At the DFT-r2SCAN level, intermetallic FeNi4 [No. 123] shows a net magnetic moment of 1.20 μB per atom. In experiments on Ni0.8Fe0.2 (alloy, Fm-3m), the saturation moment per atom is 1 μB.
According to DFT-r2SCAN, MnGaB (manganese gallium boride) [No. 65] has a net magnetic moment of 0.00 μB per atom.
At the DFT-r2SCAN level, GePtTe [No. 198] shows a net magnetic moment of 0.00 μB per atom.
According to DFT-r2SCAN, radium fluoride (RaF2) [No. 225] has a net magnetic moment of 0.00 μB per atom.
According to DFT-r2SCAN, BH4K2 [No. 11] has a net magnetic moment of 0.00 μB per atom.
At the DFT-r2SCAN level, Rh3In2S2 (rhodium indium sulfide) [No. 166] shows a net magnetic moment of 0.00 μB per atom.
At the DFT-r2SCAN level, Lu2Co2Cl (lutetium cobalt chloride) [No. 194] (remark: the magnetic order is undecided) shows a net magnetic moment of 0.56 μB per atom.
At the DFT-r2SCAN level, Zr5Sn3Si (zirconium tin silicide) [No. 193] shows a net magnetic moment of 0.00 μB per atom.
At the DFT-r2SCAN level, γ′-tetrairon nitride [No. 221] shows a net magnetic moment of 2.18 μB per atom. Experimentally, Fe4N (Pm-3m) has a saturation moment per atom of 1.8 μB (γ', 0 K).
At the DFT-r2SCAN level, Zn3In2Te6 [R3] shows a net magnetic moment of 0.00 μB per atom.
According to DFT-r2SCAN, intermetallic HfAu3 [No. 59] has a net magnetic moment of 0.00 μB per atom.
According to r2SCAN+rVV10, BrClSr [No. 62] has a net magnetic moment of 0.00 μB per atom.
According to DFT-r2SCAN, BaThN2 (barium thorium nitride) [No. 166] has a net magnetic moment of 0.00 μB per atom.
At the r2SCAN+rVV10 level, HfMoSb4 (hafnium molybdenum antimonide) [No. 8] shows a net magnetic moment of 0.00 μB per atom.
According to DFT-PBEsol, Zr3Ni4Sb4 (zirconium nickel antimonide) [No. 121] has a net magnetic moment of 0.00 μB per atom.
At the r2SCAN+U level, Cs2Mo3O10 (cesium molybdenum oxide) [No. 15] shows a net magnetic moment of 0.00 μB per atom.
According to DFT-r2SCAN, K2S2O6 [P321] has a net magnetic moment of 0.00 μB per atom.
According to DFT-r2SCAN, Ta2Cr2C3 [C2/m] has a net magnetic moment of 0.00 μB per atom.
According to r2SCAN+U, Co2Mn3O8 (cobalt manganese oxide) [No. 31] has a net magnetic moment of 0.23 μB per atom.
According to r2SCAN+rVV10, Ca2CdAs2 [Cm] has a net magnetic moment of 0.00 μB per atom.
According to DFT-r2SCAN, Sr2Mg(CO3)3 [P31c] has a net magnetic moment of 0.00 μB per atom.
According to DFT-r2SCAN, Mg2CdTe3 (magnesium cadmium telluride) [No. 9] has a net magnetic moment of 0.00 μB per atom.
At the HSE06+D3 level, (SOF3)(PF6) [Pnma] shows a net magnetic moment of 0.00 μB per atom.
According to r2SCAN+U, AsCaFeO5 [No. 19] has a net magnetic moment of 0.00 μB per atom.
At the DFT-r2SCAN level, intermetallic Pd8In [No. 139] shows a net magnetic moment of 0.00 μB per atom.
At the DFT-r2SCAN level, intermetallic CaPd7 [No. 225] shows a net magnetic moment of 0.00 μB per atom.
At the DFT-r2SCAN level, AuNbS2 (gold niobium sulfide) [No. 187] shows a net magnetic moment of 0.00 μB per atom.
At the r2SCAN+rVV10 level, SSb2Se2 [No. 62] shows a net magnetic moment of 0.00 μB per atom.
According to DFT-r2SCAN, CaAg2Te2 (calcium silver telluride) [No. 164] has a net magnetic moment of 0.00 μB per atom.
At the r2SCAN+U level, MoF3 [R-3c] shows a net magnetic moment of 0.00 μB per atom.
At the DFT-r2SCAN level, Ba3Si6O9N4 [P3] shows a net magnetic moment of 0.00 μB per atom.
At the r2SCAN+rVV10 level, hexagonal GST [No. 164] shows a net magnetic moment of 0.00 μB per atom.